## monoclinic ordered Sn<sub>0.0625</sub>Ge<sub>0.75</sub>Si<sub>0.1875</sub> (Pm)
GFN1-xTB (tight binding) results
theoretical energy gap between occupied and unoccupied states: 0.093 eV

## orthorhombic Cs<sub>2</sub>TlSb (Imm2), (100) surface plane, 9.2 Å film
DFT-PBEsol results
EA: 1.23 eV

## GaGeSe (R-3m)
r2SCAN+rVV10 results
theoretical bandgap energy: 0.66 eV

## nevskite (BiSe) (P-3m1), Cd incorporated on the Bi sublattice (Cd<sub>Bi</sub>) (site 2 of 3), 1 in 18
mBEEF results
remark: doubtful: it includes the strain energy of another functional's geometry
substitution energy E<sub>sub</sub>: -0.40 eV

## SnS (I4/m)
DFT (r2SCAN) results
heat of formation: -0.43 eV/atom
experiment: SnS (Pnma): formation enthalpy = -100 kJ/mol (298 K)

## rhombohedral Sr<sub>2</sub>ScBiO<sub>6</sub> (R-3)
DFT (r2SCAN) results
remark: doubtful
harmonic mean of the directional hole effective masses: 2.938 m0

## Ti2Mo2SSe7 (P3m1), neutral Ti vacancy (site 2 of 2), 36-atom cell
MS-PBEl results
remark: doubtful: the cells may differ in a second way, such as a distortion that only some of them made, so their differences needn't come from the stated change
DOS near E<sub>F</sub> (about ±0.4 eV): 0.319 states/eV per atom

## monoclinic Cd<sub>4</sub>Zn<sub>6</sub>Se<sub>3</sub>STe<sub>6</sub> (Cm)
Stillinger-Weber (force field) results
bulk modulus B: 56 GPa

## tetragonal BeO (P4<sub>2</sub>/mnm), Fe incorporated on the Be sublattice (Fe<sub>Be</sub>), 1 in 16
PBEsol+SOC results
net spin magnetization integrated over the cell: 3.999 μB
maximum atom-resolved spin moment: 3.415 μB
highest atom-resolved orbital moment m<sub>L</sub> in absolute value: 0.119 μB

## orthorhombic ordered ZnS<sub>0.75</sub>Te<sub>0.25</sub> (Amm2), As incorporated on the Te sublattice (As<sub>Te</sub>), 1 in 4
hybrid DFT (HSE06) results
remark: doubtful: a missing or small moment may come from starting with too little spin, or none
theoretical energy gap between occupied and unoccupied states: 0.000 eV

## orthorhombic TiPtPd (Pnma), neutral Pt monovacancy (V<sub>Pt</sub>), 24-atom cell
hybrid DFT (HSE06) results
DOS near E<sub>F</sub> (about ±0.4 eV): 0.484 states/eV per atom

## CaMgNbN3 (C2)
DFT-PBEsol results
electron band mass: 0.56 m0